DFT results

At the HISS level, a Ga vacancy with added H near the interface of amorphous Al2O3 on amorphous InGaZnO4 (2.2 Å into the amorphous InGaZnO4 from interface 1) (remark: one site in one model; the passivant doesn't stay bonded at the defect; includes a wider rearrangement of the stack; its depth differs with its charge; the same calculation in HSE06 missed its lab check) shows a thermodynamic transition level ε(+2/0) relative to the valence band maximum of amorphous InGaZnO4 of 2.14 eV. At the HISS level, oxygen interstitial close to the amorphous SiO2/amorphous InGaZnO4 interface (1.7 Å into the amorphous InGaZnO4 from interface 2, bonded to 1 O at charge +2, bonded to 1 Ga + 1 In + 1 Zn at charge -2) (remark: one site in one model; the glass itself may hold the carrier; not converged with the cell's size; the same calculation in HSE06 missed its lab check) shows a thermodynamic transition level ε(+2/+1) relative to the valence band maximum of amorphous InGaZnO4 of 0.72 eV and a thermodynamic transition level ε(0/-2) relative to the valence band maximum of amorphous InGaZnO4 of 2.66 eV.